## trigonal NaKNbSe2 (P3m1, No. 156)
DFT-LDA results
density of states within about 0.2 eV of the Fermi level: 0.527 states/eV per atom